At the r2SCAN level, a Zn atom (bonded to 4 O; 3.61 Å from the defect) at an O vacancy (charge +2; the missing O was bonded to 2 In and 1 Ga; nearest metals In at 2.1 Å, In at 2.5 Å, Ga at 2.6 Å, Ga at 3.2 Å and Zn at 3.6 Å) in amorphous InGaZnO4 of low density (5.53 g/cm³) (remark: not checked against measurements; a learned potential made the glass; includes a lasting rearrangement of the glass; without the cell's charged background, about 0.2 eV higher per unit of positive charge; with the core hole its sign may differ) shows an initial-state contribution to the Zn 1s binding energy shift from the average over Zn atoms in the defect-free film of -0.51 eV and an initial-state ΔBE(Zn 1s) vs. the same atom without the defect of -0.09 eV.

At the r2SCAN level, a Zn atom (bonded to 4 O; 2.95 Å from the defect) at an O vacancy holding one H (charge -1; as H on metal; the missing O was bonded to 1 In and 2 Zn; nearest metals Zn at 1.8 Å, In at 2.1 Å, Zn at 2.8 Å, Zn at 2.8 Å and Zn at 3.0 Å) in amorphous In-Ga-Zn oxide (In:Ga:Zn = 1:3:6) (remark: not checked against measurements; a learned potential made the glass; it may ionize in a larger cell; metals trap two of the electrons, and in HSE06 such forms are almost never as stable as charge +1; without the cell's charged background, about 0.2 eV higher per unit of positive charge; with the core hole its sign may differ) shows an initial-state contribution to the Zn 1s binding energy shift from the average over Zn atoms in the defect-free film of -0.04 eV and an initial-state ΔBE(Zn 1s) vs. the same atom without the defect of 0.09 eV.

At the r2SCAN level, a Zn atom (bonded to 5 O; 3.31 Å from the defect) at an O vacancy holding one H (charge +1; as H on metal; the missing O was bonded to 1 In, 1 Ga and 2 Zn; nearest metals Ga at 1.9 Å, Zn at 2.0 Å, In at 2.5 Å, Zn at 2.6 Å and Zn at 3.3 Å) in amorphous In-Ga-Zn oxide (In:Ga:Zn = 1:1:4) (remark: not checked against measurements; a learned potential made the glass; without the cell's charged background, about 0.2 eV higher per unit of positive charge; with the core hole its sign may differ) shows an initial-state contribution to the Zn 1s binding energy shift from the average over Zn atoms in the defect-free film of -0.01 eV and an initial-state ΔBE(Zn 1s) vs. the same atom without the defect of 0.07 eV.